At the r²SCAN+rVV10 level, Si-B-Na-Ti-O glass (cation ratio Si:B:Na:Ti = 53:28:14:5) (remark: a learned potential made the glass) shows a mean coordination of the cations of 3.96, a mean bond length of 1.741 Å and a formation energy of -2.80 eV/atom.